rev-vdW-DF2//r²SCAN+rVV10 gives GeCl4 adsorbed on Si(100)-(2×1), with one OH and one H on each dimer, and every OH on the same side of the row (coverage 0.85 per nm², reacted: split into GeCl3 (on Si) and Cl (on Si), 1 Ge-Cl bond opened) (remark: not checked against measurements; the clean slab may have lower forms; other products may be lower) a reactive adsorption energy relative to the gas-phase molecule (negative = exothermic) of -1.35 eV.